First-principles data

crystal  symmetry  system  functional  remark  ²⁷Al isotropic hyperfine coupling constant [MHz]  ²⁷Al anisotropic hyperfine constant b (A∥ = a + 2b) [MHz]
wurtzite AlN  P63mc  Be on Al's site next to Mg on Al's site, charge 0, spin 1, about C1 symmetry, nucleus: Al with 4 N at 1.83 to 1.89 Å, 1.89 Å from the atom with the most spin  DD-PBE0 on HSE06 geometries  the isotropic part lacks core polarization  -13.3  0.39